Simulation summary

ordered Ga0.5Al0.5N [R3m] | r²SCAN | lattice constant a 3.135 Å | lattice constant c 61.45 Å
AgCuIn4 [I422], Pt substituting for Ag, 1 in 4 | PBE | lattice constant a 6.847 Å | lattice constant c 5.522 Å | mean distance from the doped site to its 10 nearest neighbours 2.848 Å | change in volume per atom -1.467 %
α-Si3N4 [P31c], N-site S (site 2 of 4), substituted fraction x = 1/16 | PBE | lattice constant a 8.045 Å | lattice constant c 5.636 Å | mean distance from the doped site to its 3 nearest neighbours 2.116 Å | change in volume per atom 4.669 %
ZrSSe [Imma] | r²SCAN | lattice constant a 7.462 Å | lattice constant b 7.654 Å | lattice constant c 10.60 Å | density 4.440 g/cm³ | mean distance to the nearest neighbour 2.613 Å | shortest distance between two atoms 2.570 Å
La3InN [P4/mmm], at a (001) biaxial strain of -1.2% | PBEsol | lattice constant a 5.003 Å | lattice constant c 5.095 Å
BaSrTi2O6 [Pmm2], F substituting for O (site 2 of 4), 16.7% F | PBEsol | lattice constant a 4.007 Å | lattice constant b 7.879 Å | lattice constant c 3.938 Å | mean distance from the doped site to its 2 nearest neighbours 2.004 Å | change in volume per atom 1.793 %
rhombohedral graphite (C) [R-3m], substitutional F atom, substituted fraction x = 1/32 | rev-vdW-DF2 | lattice constant a 2.464 Å | lattice constant c 10.41 Å | mean distance from the doped site to its 3 nearest neighbours 1.984 Å | change in volume per atom 4.210 %
ordered HfGe0.5Si0.5O4 [I-4], Hf-site Zr (site 2 of 2), substituted fraction x = 1/4 | PBE | lattice constant a 4.825 Å | lattice constant c 10.59 Å | mean distance from the doped site to its 8 nearest neighbours 2.216 Å | change in volume per atom 0.503 %
InGaMgO4 [R3m], In-site Pb, substituted fraction x = 1/4 | r²SCAN | lattice constant a 3.370 Å | lattice constant c 25.37 Å | mean distance from the doped site to its 6 nearest neighbours 2.325 Å | change in volume per atom 2.349 %
Cd3MnS4 [I-42m], Ga substituting for Cd (site 2 of 2), 1 in 12 | PBE | lattice constant a 5.821 Å | lattice constant c 11.60 Å | mean distance from the doped site to its 4 nearest neighbours 2.449 Å | change in volume per atom -0.799 %
CsLaS2 [R-3m], La-site Cd, substituted fraction x = 1/7 | PBEsol | lattice constant a 4.246 Å | lattice constant c 23.75 Å | mean distance from the doped site to its 6 nearest neighbours 2.787 Å | change in volume per atom -1.919 %
GaAlAs2 [Pmn21] | r²SCAN | lattice constant a 4.013 Å | lattice constant b 8.028 Å | lattice constant c 5.667 Å | density 4.485 g/cm³ | mean distance to the nearest neighbour 2.454 Å | shortest distance between two atoms 2.453 Å
WN [P3m1], at a (0001) biaxial strain of +1.2% | PBE | lattice constant a 2.906 Å | lattice constant c 2.876 Å
HfSeS [P-3m1], Br substituting for Se (site 1 of 2), 1 in 16 | r²SCAN+D3(BJ) | lattice constant a 3.686 Å | lattice constant c 24.22 Å | mean distance from the doped site to its 3 nearest neighbours 2.773 Å | change in volume per atom -0.197 %
ordered KBr0.5I0.5 [P4/mmm], Br-site S, substituted fraction x = 1/8 | PBE | lattice constant a 4.199 Å | lattice constant c 8.269 Å | mean distance from the doped site to its 8 nearest neighbours 3.529 Å | change in volume per atom -0.732 %
wurtzite CdS [P63mc], S-site As, substituted fraction x = 1/24 | PBEsol | lattice constant a 4.124 Å | lattice constant c 6.740 Å | mean distance from the doped site to its 4 nearest neighbours 2.565 Å | change in volume per atom 0.468 %